Computed values

crystal; space group; case; method; remark; result
rhombohedral BaTiO3; R3m; interstitial F; r2SCAN; the guest may have taken a host atom's site; Q_Bader(F), q = +2 -0.81 e
C-type yttria; -; F at an interstitial site; r2SCAN; the guest may have taken a host atom's site; Q_Bader(F), q = +1 -0.86 e
wurtzite indium nitride; -; F at an interstitial site; r2SCAN; -; Q_Bader(F), q = -1 -0.84 e
γ-InSe; R3m; interstitial F; r²SCAN+rVV10; -; Q_Bader(F), q = -1 -0.87 e
zinc-blende GaSb; F-43m; interstitial F; r²SCAN+rVV10; -; "Q_Bader(F), q = +1 -0.79 e; Q_Bader(F), q = -1 -0.85 e"
ZrO2; Pca21; F on O's site, on the 4a site with 3 Zr + 1 O neighbours at a mean 2.23 Å; r2SCAN; -; Q_Bader(F), q = +1 -0.82 e
interstitial F in an amorphous SiO2 stack with Mo(110) electrodes on both sides and 1.8 extra O per nm²; -; in the electrode, 2.8 Å from interface 1, 8.9×10¹³ cm⁻²; LAK; one site in one model; Bader effective charge of the F atom (negative = electrons gained) -0.83 e
hexagonal La2O3; P-3m1; interstitial F; r2SCAN; the guest may have taken a host atom's site; Q_Bader(F), q = +1 -0.82 e
zinc-blende InSb; F-43m; F on Sb's site; r²SCAN+rVV10; -; "Q_Bader(F), q = +2 -0.80 e; Q_Bader(F), q = 0 -0.83 e"
diamond-cubic germanium; Fd-3m; F at an interstitial site; r2SCAN; -; "Q_Bader(F), q = +1 -0.79 e; Q_Bader(F), q = -1 -0.84 e"
rhombohedral antimony(III) telluride; -; Te-site F, substitutional site 3a, coordination number 6 with Sb ligands, mean bond length at the site 3.16 Å; r²SCAN+rVV10; -; "Q_Bader(F), q = +1 -0.80 e; Q_Bader(F), q = -1 -0.81 e"
wurtzite beryllium oxide; -; F at an interstitial site; r2SCAN; "the guest may have taken a host atom's site; this charge state isn't settled"; Q_Bader(F), q = +2 -0.94 e